Calculated properties

Formula & Symmetry & System & Functional & Mean distance to the nearest neighbour [Å] & Mean distance from the As site to its 6 nearest neighbours [Å] \\
\hline
Ba$_2$AsNbO$_6$ & #123 & lattice parameters set to Ba$_2$SbNbO$_6$ values & DFT-PBE & 2.236 & 2.193 \\